First-principles data

r²SCAN predicts that Zr4Ga2Al9Si in Pmmm has an electrons per atom (filled shells, Al 3p) of 2.1, a band centre from the Fermi level (filled shells, Al 3p) of -3.88 eV, an electrons per atom (filled shells, Si 3p) of 2.7 and a band centre from the Fermi level (filled shells, Si 3p) of -3.92 eV.
r²SCAN+rVV10 gives NaCsB2Br8 in P-3, trigonal an electrons per atom (filled shells, Cs 5p) of 6.0, a band centre from the valence band top (filled shells, Cs 5p) of -6.40 eV, an electrons per atom (filled shells, B 2p) of 2.2, an electrons per atom (filled shells, Br 4p) of 5.3 and a band centre from the valence band top (filled shells, Br 4p) of -1.51 eV.
r²SCAN predicts that Ag5KS3 in P-62c, hexagonal has an electrons per atom (filled shells, K 3p) of 6.0, a band centre from the valence band top (filled shells, K 3p) of -13.67 eV, an electrons per atom (filled shells, Ag 4d) of 9.8, a band centre from the valence band top (filled shells, Ag 4d) of -3.86 eV, an electrons per atom (filled shells, S 3p) of 5.0 and a band centre from the valence band top (filled shells, S 3p) of -2.84 eV.
r²SCAN+rVV10 predicts that TiY2Te4 in C2/m, monoclinic has an electrons per atom (filled shells, Y 4d) of 1.9, an electrons per atom (filled shells, Ti 3d) of 2.8, a band centre from the valence band top (filled shells, Ti 3d) of -1.55 eV, an electrons per atom (filled shells, Te 5s) of 1.7, a band centre from the valence band top (filled shells, Te 5s) of -11.41 eV and an electrons per atom (filled shells, Te 5p) of 4.6.
r²SCAN+rVV10 gives C7H7N13O7 in P-1, triclinic an electrons per atom (filled shells, C 2p) of 2.2, a band centre from the valence band top (filled shells, C 2p) of -5.78 eV, an electrons per atom (filled shells, H 1s) of 0.4, a band centre from the valence band top (filled shells, H 1s) of -8.16 eV, an electrons per atom (filled shells, O 2p) of 4.5 and a band centre from the valence band top (filled shells, O 2p) of -3.37 eV.
r²SCAN gives Mn2Hf in P63/mmc, hexagonal an electrons per atom (filled shells, Hf 5d) of 3.2, a band centre from the Fermi level (filled shells, Hf 5d) of -1.87 eV, an electrons per atom (filled shells, Mn 3d) of 5.7 and a band centre from the Fermi level (filled shells, Mn 3d) of -2.66 eV.
r²SCAN+rVV10 predicts that VAgICl6 in P1, triclinic has an electrons per atom (filled shells, Ag 4d) of 9.9, a band centre from the valence band top (filled shells, Ag 4d) of -2.24 eV, an electrons per atom (filled shells, V 3d) of 3.5, a band centre from the valence band top (filled shells, V 3d) of -3.11 eV, an electrons per atom (filled shells, I 5p) of 4.7 and a band centre from the valence band top (filled shells, I 5p) of -2.18 eV.
r²SCAN predicts that BiTi4Sb in I4mm, tetragonal has an electrons per atom (filled shells, Ti 3d) of 3.0, a band centre from the Fermi level (filled shells, Ti 3d) of -1.53 eV, an electrons per atom (filled shells, Bi 6s) of 1.6, a band centre from the Fermi level (filled shells, Bi 6s) of -12.02 eV, an electrons per atom (filled shells, Bi 6p) of 3.9 and a band centre from the Fermi level (filled shells, Bi 6p) of -3.68 eV.
r²SCAN predicts that La3TaO7 in Cmmm has an electrons per atom (filled shells, La 5d) of 1.1, a band centre from the valence band top (filled shells, La 5d) of -2.08 eV, an electrons per atom (filled shells, La 4f) of 0.2, a band centre from the valence band top (filled shells, La 4f) of -1.00 eV, an electrons per atom (filled shells, Ta 5d) of 2.3 and a band centre from the valence band top (filled shells, Ta 5d) of -3.28 eV.
r²SCAN predicts that RuZrSc3 in C2/m, monoclinic has an electrons per atom (filled shells, Sc 3d) of 1.8, a band centre from the Fermi level (filled shells, Sc 3d) of -1.33 eV, an electrons per atom (filled shells, Zr 4d) of 3.2, a band centre from the Fermi level (filled shells, Zr 4d) of -1.52 eV, an electrons per atom (filled shells, Ru 4d) of 7.5 and a band centre from the Fermi level (filled shells, Ru 4d) of -2.50 eV.
r²SCAN gives HfLiF5 in C2/c, monoclinic an electrons per atom (filled shells, Hf 5d) of 1.4, a band centre from the valence band top (filled shells, Hf 5d) of -2.39 eV, an electrons per atom (filled shells, F 2p) of 5.6 and a band centre from the valence band top (filled shells, F 2p) of -1.38 eV.
r²SCAN+rVV10 gives Bi2RhMg2 in I41/amd, tetragonal an electrons per atom (filled shells, Rh 4d) of 8.8, a band centre from the Fermi level (filled shells, Rh 4d) of -2.42 eV, an electrons per atom (filled shells, Bi 6s) of 1.9, a band centre from the Fermi level (filled shells, Bi 6s) of -11.26 eV, an electrons per atom (filled shells, Bi 6p) of 3.8 and a band centre from the Fermi level (filled shells, Bi 6p) of -3.14 eV.
r²SCAN+U+rVV10 gives C4H20MnN4O18V6 in P-1, triclinic an electrons per atom (filled shells, N 2p) of 3.9, a band centre from the valence band top (filled shells, N 2p) of -7.76 eV, an electrons per atom (filled shells, H 1s) of 0.5, a band centre from the valence band top (filled shells, H 1s) of -6.79 eV, an electrons per atom (filled shells, Mn 3d) of 5.1 and a band centre from the valence band top (filled shells, Mn 3d) of -2.09 eV.
r²SCAN+rVV10 predicts that PdNa2Te2 in Cmc21, orthorhombic has an electrons per atom (filled shells, Pd 4d) of 9.3, a band centre from the valence band top (filled shells, Pd 4d) of -2.63 eV, an electrons per atom (filled shells, Te 5s) of 1.8, a band centre from the valence band top (filled shells, Te 5s) of -10.89 eV, an electrons per atom (filled shells, Te 5p) of 4.7 and a band centre from the valence band top (filled shells, Te 5p) of -2.30 eV.
r²SCAN+rVV10 predicts that RhCoSe4 in P2/m, monoclinic has an electrons per atom (filled shells, Co 3d) of 7.7, a band centre from the Fermi level (filled shells, Co 3d) of -1.65 eV, an electrons per atom (filled shells, Rh 4d) of 7.9, a band centre from the Fermi level (filled shells, Rh 4d) of -2.62 eV, an electrons per atom (filled shells, Se 4p) of 4.2 and a band centre from the Fermi level (filled shells, Se 4p) of -3.39 eV.
r²SCAN predicts that SnLa in Cmmm, orthorhombic has an electrons per atom (filled shells, La 5d) of 2.2, a band centre from the Fermi level (filled shells, La 5d) of -2.04 eV, an electrons per atom (filled shells, La 4f) of 0.2, a band centre from the Fermi level (filled shells, La 4f) of -1.28 eV, an electrons per atom (filled shells, Sn 5s) of 1.4 and a band centre from the Fermi level (filled shells, Sn 5s) of -7.34 eV.
r²SCAN predicts that Sc6MoSb2 in P-62m has an electrons per atom (filled shells, Sc 3d) of 1.8, a band centre from the Fermi level (filled shells, Sc 3d) of -1.48 eV, an electrons per atom (filled shells, Mo 4d) of 5.7, a band centre from the Fermi level (filled shells, Mo 4d) of -1.47 eV, an electrons per atom (filled shells, Sb 5s) of 1.6 and a band centre from the Fermi level (filled shells, Sb 5s) of -9.95 eV.
r²SCAN+rVV10 predicts that Tl3TaSeS3 in R3m has an electrons per atom (filled shells, S 3p) of 4.5 and a band centre from the valence band top (filled shells, S 3p) of -1.95 eV.
r²SCAN+rVV10 predicts that C8H18Cl2N2O2Zn in P-1, triclinic has an electrons per atom (filled shells, C 2p) of 2.8, a band centre from the valence band top (filled shells, C 2p) of -5.17 eV, an electrons per atom (filled shells, O 2p) of 4.5, a band centre from the valence band top (filled shells, O 2p) of -3.68 eV, an electrons per atom (filled shells, Cl 3p) of 5.7 and a band centre from the valence band top (filled shells, Cl 3p) of -1.32 eV.
r²SCAN gives RuSrO4F in C2/m, monoclinic an electrons per atom (filled shells, Ru 4d) of 5.2, a band centre from the valence band top (filled shells, Ru 4d) of -6.55 eV, an electrons per atom (filled shells, O 2p) of 4.7, a band centre from the valence band top (filled shells, O 2p) of -3.80 eV, an electrons per atom (filled shells, F 2p) of 5.7 and a band centre from the valence band top (filled shells, F 2p) of -3.40 eV.
r²SCAN predicts that AlNi14As in P4/mmm, tetragonal has an electrons per atom (filled shells, As 4p) of 3.7 and a band centre from the Fermi level (filled shells, As 4p) of -5.82 eV.
r²SCAN+rVV10 gives AlAsBr6 in C2/m, monoclinic an electrons per atom (filled shells, Al 3p) of 1.6, an electrons per atom (filled shells, As 4s) of 1.9, a band centre from the valence band top (filled shells, As 4s) of -9.33 eV, an electrons per atom (filled shells, As 4p) of 2.5, an electrons per atom (filled shells, Br 4p) of 5.3 and a band centre from the valence band top (filled shells, Br 4p) of -1.62 eV.
r²SCAN predicts that MgNb5Ru6 in Immm has an electrons per atom (filled shells, Nb 4d) of 4.0, a band centre from the Fermi level (filled shells, Nb 4d) of -3.42 eV, an electrons per atom (filled shells, Ru 4d) of 7.3 and a band centre from the Fermi level (filled shells, Ru 4d) of -3.29 eV.
r²SCAN+rVV10 predicts that LaBa2Te3 in P-3m1, trigonal has an electrons per atom (filled shells, Ba 5p) of 6.0, a band centre from the Fermi level (filled shells, Ba 5p) of -14.52 eV, an electrons per atom (filled shells, La 5d) of 2.1, an electrons per atom (filled shells, La 4f) of 0.2, a band centre from the Fermi level (filled shells, La 4f) of -2.64 eV and an electrons per atom (filled shells, Te 5s) of 1.8.